DFT results

pristine amorphous HfO<sub>2</sub>, reaction Mo(PhEt)2 → Mo(PhEt)* + PhEt (Mo(PhEt)2 = bis(ethylbenzene)molybdenum), 1.19 nm² surface unit cell by ωB97M-V//r2SCAN+rVV10 (remark: not checked against measurements; its electronic state is in doubt; one patch of a glass that a learned potential made) => reaction energy (from the separated reactants to the separated products) -0.77 eV